{"formula": "clean (110)-oriented GaAs surface", "case": "neutral O atom on As's site, lateral cell area of 1.35 nm²", "xc": "RPBE//r2SCAN+rVV10", "remark": "r2SCAN+rVV10 missed its lab check; includes a rearrangement of the surface; the dopant has lost some of that site's bonds", "ΔE_seg(L6→L2), negative for favourable segregation [eV]": -0.29}
{"formula": "bare InAs(111)B-(2×2)", "case": "neutral Zn atom on In's site, lateral cell area of 1.92 nm²", "xc": "RPBE//r2SCAN+rVV10", "remark": "r2SCAN+rVV10 missed its lab check", "ΔE_seg(L6→L2), negative for favourable segregation [eV]": 0.06, "E_seg(6→4), negative = favourable [eV]": 0.04}